First-principles data

[r²SCAN+rVV10] film of Mg2Ge (110) [Fm-3m] on GaSb (110) [F-43m]: ideal work of separation (W_sep) = 1.44 J m⁻², d_min (film–substrate) = 2.53 Å, interface dipole = -0.542 eV
[r²SCAN+rVV10] film of In (110) [I4/mmm] on PbBr2 (100) [Pnma] (remark: this method failed a lab check: work of separation): ideal work of separation (W_sep) = 0.303 J m⁻²
[r²SCAN+rVV10] film of LiI (110) [Fm-3m] on TiNiSn (110) [F-43m]: ideal work of separation (W_sep) = 1.31 J m⁻², d_min (film–substrate) = 2.60 Å, interface dipole = -1.20 eV
[r²SCAN+rVV10] film of KF (100) [Fm-3m] on Y3TaO7 (010) [C2221]: ideal work of separation (W_sep) = 0.594 J m⁻², d_min (film–substrate) = 2.24 Å, interface dipole = -2.22 eV
[r²SCAN+rVV10] film of IrO2 (110) [P42/mnm] on BN (0001) [P63/mmc] (remark: this method failed a lab check: work of separation): ideal work of separation (W_sep) = 0.596 J m⁻²
[r²SCAN+rVV10] film of PtSe2 (0001) [P-3m1] on MgO2H2 (0001) [P-3m1] (remark: this method failed a lab check: work of separation): ideal work of separation (W_sep) = 0.265 J m⁻²
[r²SCAN+rVV10] film of V3B4 (110) [Immm] on ZnSb2O6 (100) [P42/mnm] (remark: this method failed a lab check: work of separation): ideal work of separation (W_sep) = 3.24 J m⁻²
[r²SCAN+rVV10] Nb (110) bonded to N-ended Ta2N (11−21) (ε-Fe2N type): separation work = 3.89 J m⁻², Wad (capped at 2γ_metal) = 3.89 J m⁻², angle of contact = 55.2 deg, film–substrate separation = 1.32 Å
[r²SCAN+rVV10] film of Cs (111) [Im-3m] on ThIr5 (0001) [P6/mmm]: ideal work of separation (W_sep) = 1.82 J m⁻², d_min (film–substrate) = 3.45 Å, contact potential difference (CPD) = -3.50 eV
[r²SCAN+rVV10] film of Co2Si (001) [Pnma] on PdGa (100) [P213]: ideal work of separation (W_sep) = 3.03 J m⁻², d_min (film–substrate) = 2.26 Å, contact potential difference (CPD) = 0.233 eV
[r²SCAN+rVV10] film of MgBr2 (0001) [P-3m1] on ScAlN2 (010) [Pmc21] [wurtzite (10-10)]: ideal work of separation (W_sep) = 0.365 J m⁻², d_min (film–substrate) = 3.20 Å, interface dipole = -0.501 eV
[r²SCAN+rVV10] Fm-3m LaS(100) on Fm-3m Co(111): ideal work of separation (W_sep) = 2.06 J m⁻², d_min (film–substrate) = 2.59 Å, contact potential difference (CPD) = -3.16 eV